DFT results

Ag7Al (Pmmm); r2SCAN; elastic-constant Debye temperature T_D 227.9 K
Hf1 K1 S2 (R-3m, rhombohedral); PBEsol; elastic-constant Debye temperature T_D 323.3 K